crystal, symmetry, functional, result
orthorhombic RuGaO4, "Cmmm, #65", DFT-r2SCAN, calculated density 6.22 g/cc; energy above the convex hull of competing phases 21 meV atom⁻¹; cohesion energy 4.84 eV atom⁻¹; density of states at the Fermi level 0.11 per eV per atom
orthorhombic Cu2Sr4O7, "Cmmm, #65", r²SCAN+U, calculated density 4.56 g/cc; energy above the convex hull of competing phases 118 meV atom⁻¹
hexagonal Al4Sc5, "P63/mcm, #193", DFT-PBEsol, calculated density 3.09 g/cc; energy above the convex hull of competing phases 47 meV atom⁻¹; density of states at the Fermi level 1.01 per eV per atom
trigonal In2Mg2SeS4, "P-3m1, #164", r²SCAN+rVV10, calculated density 3.91 g/cc; energy above the convex hull of competing phases 55 meV atom⁻¹; cohesion energy 3.78 eV atom⁻¹